DFT (LDA) gives rock salt Al0.67Sc0.33N with La on 16.7% of the cation sites (stress-free, one quasi-random Al24Sc16La8N48 cell) (remark: the same calculation in r2SCAN+rVV10 missed its lab check) an energy relative to the wurtzite phase of 122.8 meV per formula unit.

DFT (LDA) predicts that La-substituted AlN in the rocksalt structure (La cation-site fraction 8.33%) (stress-free, one quasi-random Al44La4N48 cell) (remark: the same calculation in r2SCAN+rVV10 missed its lab check) has an energy relative to the wurtzite phase of 303.0 meV per formula unit.

DFT (LDA) gives zinc-blende-type AlN alloyed with Zn and Ti at cation fractions of 12.5% and 12.5%, respectively (stress-free, one quasi-random Al36Zn6Ti6N48 cell) (remark: not checked against measurements) an energy relative to the wurtzite phase of 8.8 meV per formula unit.

r2SCAN+rVV10 gives lutetium-doped Al0.67Sc0.33N, hexagonal BN-like polymorph with planarity enforced, 8.33% cation-site doping (stress-free, one quasi-random Al28Sc16Lu4N48 cell) (remark: not checked against measurements) an energy relative to the wurtzite phase of 72.6 meV per formula unit.